[r2SCAN on HSE06 geometries] wurtzite gallium(III) nitride, interstitial Li next to Mn at the Ga position, charge 0, spin 5/2, about Cs symmetry, nucleus: Ga with 4 N at 1.90 to 1.96 Å, 3.09 Å from the atom with the most spin, mean of 2 alike: CQ(⁶⁹Ga) = -10.0 MHz, atomic spin population (Voronoi partitioning) = 0.014 electrons